## BaGa3Al4 in P4/mmm, #123, neutral gallium vacancy (VGa) (5-fold site), 32-atom supercell, referenced to the pure elements
DFT-PBEsol results
remark: doubtful
formation enthalpy: 1.42 eV

## RaGa2SiSe6 in P1, #1, neutral selenium vacancy (VSe) (site 3 of 6), 30-atom supercell, referenced to the pure elements
r²SCAN+SOC results
remark: doubtful: it includes the strain energy of another functional's geometry
formation enthalpy: 2.13 eV

## H4CuBO4Cl in P4/n, #85, neutral boron vacancy (VB), 44-atom supercell, referenced to the pure elements
DFT-r2SCAN results
formation enthalpy: 10.41 eV

## ScSb5Se3Te6 in P1, #1, neutral scandium on the antimony site (ScSb) (site 2 of 5), 30-atom supercell, referenced to the pure elements
SevenNet-0+D3(BJ) (machine-learned potential) results
formation enthalpy: -2.89 eV